- the reaction OH* → H* + O* on Si-terminated NbSi2(10-12): RPBE//rev-vdW-DF2 activation barrier from the adsorbed reactant 0.97 eV
- H-transfer step from adsorbed CH3CH2CHCH2 to the Ru(0001) surface, CH3CH2CHCH2* → CH3CHCHCH2* + H*: optB88-vdW//rev-vdW-DF2 (remark: the same calculation in rev-vdW-DF2 missed its lab check) activation barrier from the adsorbed reactant 0.39 eV, energy of the transition state relative to the gas-phase reactant -1.07 eV
- H loss from SiH4* to give SiH3* and H* on the Si-terminated (10-11) facet of hexagonal-phase MoSi2: optB88-vdW//rev-vdW-DF2 (remark: the same calculation in rev-vdW-DF2 missed its lab check; the saddle is mainly another motion than the bond's breaking) activation barrier from the adsorbed reactant 0.30 eV, energy of the transition state relative to the gas-phase reactant 0.01 eV
- H-transfer step from adsorbed CH3C(CH3)OH to the Mo(110) surface, CH3C(CH3)OH* → CH3C(CH2)OH* + H*: r2SCAN+rVV10//rev-vdW-DF2 (remark: the same calculation in rev-vdW-DF2 missed its lab check) activation barrier from the adsorbed reactant 0.33 eV
- SiH2Cl2* ⟶ SiHCl2* + H* at the Ni-terminated (100) facet of δ-phase Ni2Si (lattice constants b < a < c): RPBE//rev-vdW-DF2 (remark: it probably has a faster way to split) activation barrier from the adsorbed reactant 0.08 eV, energy of the transition state relative to the gas-phase reactant -0.94 eV
- O-transfer step from adsorbed CCHCHCHCO to the Ni(111) surface, CCHCHCHCO* → CCHCHCHC* + O*: rev-vdW-DF2 (remark: this method missed its lab check) activation barrier from the adsorbed reactant 0.85 eV
- reaction Ni(tmeda)Cl2* → NiCl2* + tmeda* on Al/Ni-terminated NiAl(110), tmeda: tetramethylethylenediamine: optB88-vdW//rev-vdW-DF2 (remark: the same calculation in rev-vdW-DF2 missed its lab check; the path may rise further; only an estimate, as no saddle converged) activation barrier from the adsorbed reactant 0.47 eV, energy of the transition state relative to the gas-phase reactant -1.30 eV
- TaBr3* → TaBr2* + Br* on the Si-terminated TaSi2(10-12) surface: r2SCAN+rVV10//rev-vdW-DF2 (remark: the same calculation in rev-vdW-DF2 missed its lab check; the surface itself rearranges) activation barrier from the adsorbed reactant 0.39 eV
- reaction AlCpI* → Al(Cp)* + I* on Al/Ir-terminated IrAl(110): RPBE//rev-vdW-DF2 (remark: the saddle has no imaginary mode on a rigid slab; close to its periodic image, so may depend on the cell's size) activation barrier from the adsorbed reactant 0.96 eV
- reaction Ir(EtCp)* → Ir(cyclo[C(CHCH3)CHCHCHCH])* + H* on Ir(211): RPBE//rev-vdW-DF2 activation barrier from the adsorbed reactant 0.63 eV
- SiCl3N(CH3)2* → N(CH3)2* + SiCl3* on the Si-terminated C49-TiSi2(021) surface (a < c < b): optB88-vdW//rev-vdW-DF2 (remark: the same calculation in rev-vdW-DF2 missed its lab check; only an estimate, as no saddle converged) activation barrier from the adsorbed reactant 1.70 eV, energy of the transition state relative to the gas-phase reactant 0.90 eV
- splitting of chemisorbed CH3NH2 into adsorbed CH2NH2 and a hydrogen adatom on Si-terminated WSi2(112) with the tetragonal structure: RPBE//rev-vdW-DF2 activation barrier from the adsorbed reactant 1.67 eV, energy of the transition state relative to the gas-phase reactant 0.92 eV
- AlH3F* → AlH3* + F* on Al/Rh-terminated RhAl(110): RPBE//rev-vdW-DF2 activation barrier from the adsorbed reactant 1.26 eV
- the reaction WHBr* → WH* + Br* on W(110): rev-vdW-DF2 (remark: this method missed its lab check) activation barrier from the adsorbed reactant 0.43 eV
- dissociation of adsorbed CH2C(C)CH to adsorbed CH2CC and CH on N-terminated ε-TaN(10-11): optB88-vdW//rev-vdW-DF2 (remark: the same calculation in rev-vdW-DF2 missed its lab check) activation barrier from the adsorbed reactant 1.47 eV
- *C2H5 → *CH3 + *CH2 on β-Mo2N(001) (Mo/N-terminated): rev-vdW-DF2 (remark: this method missed its lab check) activation barrier from the adsorbed reactant 1.09 eV
- elementary step Al(N(CH3)2)Cl2* ⟶ AlCl2* + N(CH3)2* on Al/Co-terminated CoAl(110): r2SCAN+rVV10//rev-vdW-DF2 (remark: the same calculation in rev-vdW-DF2 missed its lab check; the slab's lower magnetic state isn't used) activation barrier from the adsorbed reactant 0.35 eV, energy of the transition state relative to the gas-phase reactant -2.18 eV
- SiCl2F* -> SiClF* + Cl* on IrSi(011) with Si termination, in the b < a < c setting: optB88-vdW//rev-vdW-DF2 (remark: the same calculation in rev-vdW-DF2 missed its lab check) activation barrier from the adsorbed reactant 0.02 eV
- dissociation of adsorbed Cu(CH3N(CH3)CH2C(CH3)O) into Cu* and CH3N(CH3)CH2C(CH3)O* on Cu(111): r2SCAN+rVV10//rev-vdW-DF2 (remark: the same calculation in rev-vdW-DF2 missed its lab check; DFT didn't follow the whole path) activation barrier from the adsorbed reactant 0.78 eV
- C2H5 transfer from adsorbed Al(CH3CH(CH3)O)(C2H5) to the Al-terminated Al3Ti(110) surface leaving adsorbed Al(CH3CH(CH3)O): optB88-vdW//rev-vdW-DF2 (remark: the same calculation in rev-vdW-DF2 missed its lab check; the top lies below the separated reactants or products) activation barrier from the adsorbed reactant 0.91 eV
- CH3N* → CH3* + N* on the Si-terminated Mo5Si3(110) surface: rev-vdW-DF2 (remark: this method missed its lab check) activation barrier from the adsorbed reactant 2.26 eV
- SiHI2* → SiHI* + I* on Ni/Si-terminated NiSi(111): r2SCAN+rVV10//rev-vdW-DF2 (remark: the same calculation in rev-vdW-DF2 missed its lab check) activation barrier from the adsorbed reactant 0.08 eV
- SiH3N(CH3)2(a) → N(CH3)2(a) + SiH3(a) at the Si-terminated NiSi2(111) surface: rev-vdW-DF2 (remark: this method missed its lab check; only an estimate, as no saddle converged) activation barrier from the adsorbed reactant 0.41 eV, energy of the transition state relative to the gas-phase reactant -0.52 eV
- CHOH* → COH* + H* on the Al-terminated RuAl(100) surface: optB88-vdW//rev-vdW-DF2 (remark: the same calculation in rev-vdW-DF2 missed its lab check) activation barrier from the adsorbed reactant 1.10 eV